Computed values

ordered Ba0.5Sr0.5, (001) thin film, about 10 Å thick, with La for the outermost Ba
functional: BEEF-vdW
average DOS within approximately ±0.2 eV of the Fermi level: 1.804 states/eV per atom

Ag5Mg4Zr (110) (P4/mmm, #123), 6.8 Å film
functional: r²SCAN+SOC
calculated bandgap energy: 0.00 eV

Sr2NiCu3Si2 (P3m1), neutral B interstitial, 32-atom cell, from the pure elements
functional: BEEF-vdW
remark: doubtful: it includes the strain energy of another functional's geometry
energy of formation: 1.44 eV

AuCl2Cs4H (P2/m, #10), selenium dopant on a chlorine site (Se_Cl) (site 1 of 2), 1 in 8
functional: r2SCAN
total magnetization of the cell: 1 μB